Computed values

r²SCAN run on CaSiN2 [P3_121] finished: density = 3.28 g/cm³, cohesive energy = 5.52 eV/atom